Computed values

## HfTi5CN5 [Cm], +0.5% uniaxial strain along [100]
BLYP results
electronic DOS in a window of about ±0.4 eV centered on the Fermi energy: 0.374 states/eV per atom

## BaNbIr6Si4 [P6/mmm]
DFT (PBE) results
remark: doubtful
electronic DOS in a window of about ±0.4 eV centered on the Fermi energy: 0.614 states/eV per atom